Calculated properties

r2SCAN gives SrIrAs (space group P2_13) a modulus of the arsenic nuclear quadrupole coupling e²Qq/h of 50.9 MHz and a highest NQR transition frequency for As of 25.4 MHz.

r2SCAN predicts that Sr2LaTa3O11 (space group Immm) has a modulus of the lanthanum nuclear quadrupole coupling e²Qq/h of 47.1 MHz and a highest NQR transition frequency for La of 9.56 MHz.

r²SCAN+rVV10 predicts that C15H14BrNO2 (space group P-1) has a modulus of the bromine nuclear quadrupole coupling e²Qq/h of 545 MHz and a highest NQR transition frequency for Br of 273 MHz.

r2SCAN gives Ba2LaCu2TaO8 (space group P4/mmm) a modulus of the lanthanum nuclear quadrupole coupling e²Qq/h of 42.2 MHz, a highest NQR transition frequency for La of 9.05 MHz, a principal EFG component V_zz at the Cu site of -9.75 ×10²¹ V/m², a (V_xx − V_yy)/V_zz at the Cu site of 0.00, a modulus of the copper nuclear quadrupole coupling e²Qq/h of 51.9 MHz and a highest NQR transition frequency for Cu of 25.9 MHz.

r2SCAN gives MgCoRh2C (space group P4/mmm) a modulus of the cobalt nuclear quadrupole coupling e²Qq/h of 64.7 MHz, a highest NQR transition frequency for Co of 13.7 MHz, a principal EFG component V_zz at the Rh site of 2.01 ×10²¹ V/m², a (V_xx − V_yy)/V_zz at the Rh site of 0.23, a principal EFG component V_zz at the C site of -0.46 ×10²¹ V/m² and a (V_xx − V_yy)/V_zz at the C site of 0.16.

r²SCAN+U predicts that MnGaTeO6 (space group C2/c) has a modulus of the gallium nuclear quadrupole coupling e²Qq/h of 28.6 MHz, a highest NQR transition frequency for Ga of 14.8 MHz, a principal EFG component V_zz at the Te site of 7.89 ×10²¹ V/m² and a (V_xx − V_yy)/V_zz at the Te site of 0.17.

r2SCAN gives Ni2BeSi2 (space group P-3m1) a modulus of the beryllium nuclear quadrupole coupling e²Qq/h of 0.697 MHz, a highest NQR transition frequency for Be of 0.349 MHz, a principal EFG component V_zz at the Si site of -3.07 ×10²¹ V/m² and a (V_xx − V_yy)/V_zz at the Si site of 0.00.

r²SCAN+rVV10 gives K2TiI4Cl2 (space group C2/m) a modulus of the titanium nuclear quadrupole coupling e²Qq/h of 31.0 MHz, a highest NQR transition frequency for Ti of 6.65 MHz, a principal EFG component V_zz at the I site of 28.2 ×10²¹ V/m², a (V_xx − V_yy)/V_zz at the I site of 0.34, a modulus of the iodine nuclear quadrupole coupling e²Qq/h of 470 MHz and a highest NQR transition frequency for I of 138 MHz.

r2SCAN gives Na2MgCdF6 (space group P2_1/c) a modulus of the magnesium nuclear quadrupole coupling e²Qq/h of 1.52 MHz, a highest NQR transition frequency for Mg of 0.412 MHz, a principal EFG component V_zz at the Cd site of 2.69 ×10²¹ V/m² and a (V_xx − V_yy)/V_zz at the Cd site of 0.66.

r2SCAN gives Na2BiIO6 (space group P2_1/c) a modulus of the bismuth nuclear quadrupole coupling e²Qq/h of 60.1 MHz, a highest NQR transition frequency for Bi of 9.63 MHz, a principal EFG component V_zz at the I site of 0.93 ×10²¹ V/m², a (V_xx − V_yy)/V_zz at the I site of 0.77, a modulus of the iodine nuclear quadrupole coupling e²Qq/h of 15.5 MHz and a highest NQR transition frequency for I of 4.25 MHz.

r2SCAN predicts that ZrTaRu2 (space group P4/mmm) has a modulus of the tantalum nuclear quadrupole coupling e²Qq/h of 129 MHz, a highest NQR transition frequency for Ta of 27.7 MHz, a principal EFG component V_zz at the Ru site of 3.08 ×10²¹ V/m², a (V_xx − V_yy)/V_zz at the Ru site of 0.40, a modulus of the ruthenium nuclear quadrupole coupling e²Qq/h of 34.3 MHz and a highest NQR transition frequency for Ru of 10.0 MHz.

r2SCAN predicts that La4CuN2 (space group Cmcm) has a modulus of the nitrogen nuclear quadrupole coupling e²Qq/h of 0.577 MHz and a highest NQR transition frequency for N of 0.464 MHz.

r²SCAN+rVV10 gives BaScPt (space group P4/nmm) a modulus of the scandium nuclear quadrupole coupling e²Qq/h of 8.37 MHz and a highest NQR transition frequency for Sc of 1.79 MHz.

r2SCAN predicts that La2NiGaSi2 (space group Imm2) has a modulus of the gallium nuclear quadrupole coupling e²Qq/h of 8.40 MHz and a highest NQR transition frequency for Ga of 4.34 MHz.

r2SCAN predicts that LaCoPd2Ga4 (space group R-3m) has a modulus of the cobalt nuclear quadrupole coupling e²Qq/h of 8.44 MHz, a highest NQR transition frequency for Co of 1.81 MHz, a principal EFG component V_zz at the Pd site of -0.32 ×10²¹ V/m², a (V_xx − V_yy)/V_zz at the Pd site of 0.46, a modulus of the palladium nuclear quadrupole coupling e²Qq/h of 5.09 MHz and a highest NQR transition frequency for Pd of 1.47 MHz.

r2SCAN predicts that La5Co2Zn2 (space group Cmce) has a modulus of the zinc nuclear quadrupole coupling e²Qq/h of 10.0 MHz and a highest NQR transition frequency for Zn of 2.98 MHz.